{"compound": "10 µm of 3C-BN, doped to 5e16 cm⁻³", "method": "Quantum ESPRESSO (PBE)", "BV [V]": 1020, "electron drift speed at breakdown [10⁷ cm/s]": 1.43, "impact ionisation threshold for holes [eV]": 6.37}
{"compound": "SnGa4Ir5", "space_group": "No. 123", "method": "r2SCAN", "computed electronic band gap [eV]": 0.00}
{"compound": "Ga4CoTh", "space_group": "No. 63", "method": "r2SCAN+rVV10", "density ρ [g/cc]": 9.04, "signed distance to the hull of all other phases (positive above) [meV/atom]": 2, "atomization energy per atom [eV per atom]": 4.39, "density of states at the Fermi energy [per eV per atom]": 0.40}
{"compound": "Ac3Ca", "space_group": "No. 221", "method": "PBE", "density ρ [g/cc]": 6.78, "atomization energy per atom [eV per atom]": 3.22, "density of states at the Fermi energy [per eV per atom]": 1.50}
{"compound": "Al3Zn", "space_group": "No. 221", "method": "r2SCAN", "density ρ [g/cc]": 3.87, "signed distance to the hull of all other phases (positive above) [meV/atom]": 41, "atomization energy per atom [eV per atom]": 3.02, "density of states at the Fermi energy [per eV per atom]": 0.35}
{"compound": "BaTlOBr", "space_group": "No. 11", "method": "rev-vdW-DF2", "density ρ [g/cc]": 6.88}
{"compound": "HfO2: monoclinic HfO2 with 1 Al added, and 1 Hf and 2 O removed, in charge state +1, structure 4dd8bb", "method": "Our DFT code (PBEsol)", "energy referenced to the starting point [eV]": -0.13}
{"compound": "BaGaGe", "space_group": "P63/mmc", "system": "(10-12) surface", "method": "r2SCAN+rVV10", "work function [eV]": 3.18}
{"compound": "PtBa2H6", "space_group": "No. 64", "method": "r2SCAN", "magnetic moment [Bohr magnetons per atom]": 0.00}
{"compound": "4H-SiC, doped with 10^18.25 cm⁻³ Al, grown at 1300 °C with anion share 1 and 10^−1 bar of hydrogen, annealed at 1200 °C", "method": "HSE06 defect energies in mass action", "remark": "hydrogen from H2 or its compound with the anion, whichever gives it the lower chemical potential", "common logarithm of the number of holes per cubic centimeter": 17.23, "log10 of the compensating charge concentration in cm⁻³": 12.58, "chemical-potential supersaturation [eV]": -0.344}
{"compound": "Ag2MgCa", "space_group": "No. 225", "method": "r2SCAN", "density ρ [g/cc]": 5.37, "signed distance to the hull of all other phases (positive above) [meV/atom]": 35, "atomization energy per atom [eV per atom]": 2.61, "density of states at the Fermi energy [per eV per atom]": 0.46}
{"compound": "SnO, doped with 10^18.5 cm⁻³ Na, grown at 300 °C with anion share 1 and 10^−2 bar of hydrogen, annealed at 250 °C", "method": "Our DFT code (r2SCAN)", "remark": "hydrogen from H2 or its compound with the anion, whichever gives it the lower chemical potential; an upper limit", "log10 of the compensating charge concentration in cm⁻³": 12}
{"compound": "BaSrTi2O6", "space_group": "R3m", "method": "r2SCAN", "stabilisation energy of the self-trapped hole relative to the delocalised hole [eV]": 0.19, "STH level depth [eV]": 0.90}
{"compound": "Zn4Cu5Ni2(0111) surface", "space_group": "No. 71", "method": "learned potential, on a structure that it relaxed and DFT didn't", "E_ads(H) from an ML potential on its own relaxed geometry without DFT relaxation [eV]": -0.49, "adsorption energy of CH3 predicted by a machine-learned interatomic potential on its own optimized structure, with no DFT optimization [eV]": 0.74, "adsorption energy difference (H minus CH3) from a machine-learning interatomic potential at its own optimized geometry without DFT reoptimization [eV]": -1.23}
{"compound": "Zn4Cu2Rh2Y3", "space_group": "No. 71", "method": "r2SCAN", "density ρ [g/cc]": 7.31, "signed distance to the hull of all other phases (positive above) [meV/atom]": 67, "atomization energy per atom [eV per atom]": 3.85, "density of states at the Fermi energy [per eV per atom]": 0.45}
{"compound": "Pd3GdP", "space_group": "No. 129", "method": "r2SCAN", "formation energy [eV per atom]": -0.93}